DFT results

Crystal	Symmetry	System	Functional	Result
Hf₂ZrNbN₃	#160	(112̄0) slab, film 7.9 angstroms in thickness	BEEF-vdW	work function Φ 3.6 eV
Pt4Cd3Al	Fmmm	-	r2SCAN	cell length a 5.903 Å; cell length b 5.906 Å; lattice parameter c 15.02 Å; crystallographic density D_x 14.52 g cm⁻³; mean distance to the closest neighbouring atom 2.764 Å; mean Cd–neighbor distance (12 nearest neighbors) 2.875 Å
ordered TaMo₀.₅W₀.₅Ir₃Co₃	#44	-	HSE06	calculated VBM–CBM gap 0.0 eV
Rh2Al5	P63/mmc	Ag substituting for Rh (9-fold site), 1 in 8	HSE06	electronic density of states near the Fermi level (within about 0.4 eV) 0.214 states/eV per atom